Calculated properties

crystal	symmetry	system	theory	lattice thermal conductivity along c at 300 K by the Boltzmann equation in HSE06 [W/(m K)]
CaNdYBeO<sub>5</sub>	Pna2<sub>1</sub>	temperature: 300	HSE06 hybrid DFT	3.91
ZnBe<sub>3</sub>Te<sub>4</sub>	I-42m	temperature: 300	HSE06 hybrid DFT	21.43
In<sub>3</sub>AsP<sub>2</sub>	Imm2	temperature: 300	HSE06 hybrid DFT	45.91
Sc2TiO5	Cmcm	temperature: 300	HSE06 hybrid DFT	9.64